First-principles data

1. the gas-phase silylation SiH3I + SiH4 → Si2H6 + HI: PBE0-D3(BJ)//ωB97X-D3(BJ) (remark: not checked against measurements) enthalpy of the singlet transition state relative to the separated reactants at 298 K 189.4 kJ mol⁻¹